First-principles data

transition state in the aqueous oxidation of the Ge-H bond of GeH2(SiH3)-H (a cluster model of SiGe) by ClO⁻, 3 further explicit waters, etchant at 1 mol/L, one-step oxidation; at this point: Ge-O forms, H-O forms, Ge-H breaks and O-Cl breaks by B3LYP-D4/C-PCM => length of the Ge–H bond to the leaving group 1.658 angstrom, imaginary frequency magnitude 628 cm⁻¹, length of the forming Ge–O bond 2.921 angstrom, ∠(incoming group···central atom–leaving group) 6 deg
the transition state of the gas-phase ligand exchange GeH4 + SiH2I2 → GeH3I + SiH3I, singlet path by ωB97X-D3(BJ) => length of the Ge-H bond being cleaved 1.75 angstrom, order of the breaking germanium-hydrogen bond from Mayer analysis 0.36, length of the Si-I bond being cleaved 2.83 angstrom, order of the breaking silicon-iodine bond from Mayer analysis 0.57, length of the forming Ge–I bond 3.00 angstrom, forming-bond Ge-I Mayer BO 0.44